Compound & Symmetry & System & Functional & Remark & Result \\
\hline
H-terminated Si(100)-(2×1) (one H per dimer atom) & - & band of the twist of CH2 bonded to C and Si (mixed with the rock of CH3 bonded to C; the higher in wavenumber of 2 such; one mode per cell) at the reacting site after the step Si-H* + Si(nPr)Cl3 → Si-Si(nPr)Cl2* + HCl, 1.2 nm² cell & rev-vdW-DF2 & the product may have lower forms & harmonic wavenumber 1190 cm-1 \\
(101) surface of α-cristobalite SiO₂ with 4.9 NH₂ groups per nm² & - & band of the symmetric Si-C stretch of CH3 bonded to Si (mixed with the bend of NH bonded to two Si; one mode per cell) at the reacting site after the step N-H* + SiMe3(NMe2) → N-SiMe3* + HNMe2, 1.6 nm² cell & rev-vdW-DF2 & such values missed their lab check in r2SCAN+rVV10; one of several forms of this termination; the product may have lower forms; less sure, as it couples to atoms that were held & harmonic wavenumber 606 cm-1 \\
(0001)-oriented β-Si₃N₄ with 6.0 NH₂ and 6.0 NH surface species per nm² & - & band of the N-H stretch of weakly hydrogen-bonded NH bonded to two Si (one mode per cell) at the reacting site after the step N-H* + SiH3(NiPr2) → N-SiH3* + HNiPr2, 1.5 nm² cell & r2SCAN+rVV10 & such values missed their lab check in r2SCAN+rVV10; the product may have lower forms & harmonic wavenumber 3466 cm-1; harmonic wavenumber with D in place of H 2531 cm-1 \\
monoclinic HfO2 & P21/c & interstitial N next to interstitial N, charge -2, at a 3-fold site of O, C1 symmetry, local vibrational mode: the only one, mainly a stretch of N-N & PBEsol at r2SCAN's lattice & its lab check passed, but had no case like this & harmonic wavenumber 1549 cm-1 \\